We ran r²SCAN + transition-state theory with a kT/h prefactor on an N dangling bond (backed by three Ga) near the interface of SiO2 on the polar faces of Al0.25Ga0.75N (0.9 Å into the Al0.25Ga0.75N from interface 2, the N face, (000-1), of Al0.25Ga0.75N against SiO2, total charge +1, reaction: N-H + H on an anion → bare N + H2) (remark: one path at one site in one model; a lower spin state wasn't relaxed; not checked against measurements) and found that its log10 k$_{f}$ (k$_{f}$ in s⁻¹, ZPE-corrected) at 125 °C is -55.2 and its log10 k$_{f}$ (k$_{f}$ in s⁻¹, ZPE-corrected) at 400 °C is -27.1.

We ran r²SCAN+rVV10 + transition-state theory with a kT/h prefactor on the •Si≡Si3 defect near the Al$_{2}$O$_{3}$/Si(001) interface (0.5 Å into the Si from interface 2, the lower (001) face of Si against Al2O3, total charge 0, reaction: Si• + H2 → Si-H + H) (remark: one path at one site in one model; the released atom ends up bonded, not free; the same calculation in HSE06 missed its lab check) and found that its log10 k$_{f}$ (k$_{f}$ in s⁻¹, ZPE-corrected) at 125 °C is 2.5, its log10 k$_{f}$ (k$_{f}$ in s⁻¹, ZPE-corrected) at 400 °C is 7.0, its decadic logarithm of the ZPVE-corrected rate constant of the reverse reaction in s⁻¹ at 125 °C is 3.6 and its decadic logarithm of the ZPVE-corrected rate constant of the reverse reaction in s⁻¹ at 400 °C is 7.6.

When an S vacancy near the interface of amorphous SiO$_{2}$ on single-layer MoS$_{2}$ (1.5 Å into the monolayer MoS2 from interface 1, total charge 0, reaction: the S vacancy + H2 → 2 H on its cations) is calculated with HSE06+D3(BJ) + transition-state theory with a kT/h prefactor (remark: one path at one site in one model; a higher saddle may be missing; a lower spin state wasn't relaxed; not checked against measurements), the log10 k$_{f}$ (k$_{f}$ in s⁻¹, ZPE-corrected) at 125 °C is 3.8, the log10 k$_{f}$ (k$_{f}$ in s⁻¹, ZPE-corrected) at 400 °C is 7.7, the decadic logarithm of the ZPVE-corrected rate constant of the reverse reaction in s⁻¹ at 125 °C is -0.2 and the decadic logarithm of the ZPVE-corrected rate constant of the reverse reaction in s⁻¹ at 400 °C is 5.4.

When an unsaturated bond on a Ga atom bonded to three N atoms, close to the interface of Si$_{3}$N$_{4}$ on the polar faces of Al$_{0.25}$Ga$_{0.75}$N (0.6 Å into the Al0.25Ga0.75N from interface 1, the metal face, (0001), of Al0.25Ga0.75N against Si3N4, total charge +1, reaction: Ga-H + H on an anion → bare Ga + H2) is calculated with HSE06 + transition-state theory with a kT/h prefactor (remark: one path at one site in one model; not checked against measurements), the log10 k$_{f}$ (k$_{f}$ in s⁻¹, ZPE-corrected) at 125 °C is -2.5, the log10 k$_{f}$ (k$_{f}$ in s⁻¹, ZPE-corrected) at 400 °C is 4.0, the decadic logarithm of the ZPVE-corrected rate constant of the reverse reaction in s⁻¹ at 125 °C is 8.1 and the decadic logarithm of the ZPVE-corrected rate constant of the reverse reaction in s⁻¹ at 400 °C is 10.3.